First-principles data

tetragonal W₄MoO₁₂ (#139); r2SCAN meta-GGA; largest local moment 1.23 μB; magnetic polarization J 0.14 T; absolute spin polarisation at the Fermi level 24 %; lowest energy among non-FM spin configurations, referenced to FM 31 meV per magnetic atom